Computed values

DFT (r2SCAN) run on monoclinic (P21/c) HfO2 with N on 3.12% of the anion sites and F on 3.12% of the anion sites, Hf₃₂O₆₀N₂F₂ periodic cell, no epitaxial constraint, relaxed lattice (remark: not checked against measurements) finished: average high-frequency dielectric constant ε∞ = 4.57